DFT results

SnSi₂CGe₂ (P3m1) by r²SCAN => unit-cell edge length a 3.792 Å, c 18.86 Å, ρ 4.698 g/cm^3, average nearest-neighbor distance ⟨dNN⟩ 2.215 Å, shortest C–neighbor distance in the first coordination shell 1.896 Å, d_max from C to its first coordination shell 1.902 Å